formula & system & theory & remark & ΔBE(Zn 2p) vs. defect-free bulk [eV] & Zn 2p initial-state CLS vs. defect-free bulk [eV] & core-hole screening component of the zinc 2p XPS chemical shift vs. the defect-free crystal [eV] \\
\hline
zinc blende ZnS & V$_{\mathrm{S}}$–H$_{\mathrm{i}}$, charge +1, atom: Zn with 1 H at 1.79 Å and 3 S at 2.33 to 2.39 Å, 1.8 Å from the defect & r2SCAN ΔSCF & such values missed their lab check, which had only other elements & 0.56 & 0.54 & 0.02 \\